Q: What does r2SCAN meta-GGA give for triclinic Zr₃TiNb₂N₆ in P1?
A: The cell parameter a is 3.160 Å, the cell parameter along the b axis is 5.525 Å and the lattice constant c is 8.324 Å.

Task: estimate the rVV10 result for In substituting for V (6-fold site) in Mo2V2STe7 in P3m1 (1 in 6).
Answer: cell parameter a 3.605 Å, lattice constant c 27.77 Å, average bond length at the dopant site (6 nearest neighbors) 2.991 Å and relative change in volume per atom 2.205 %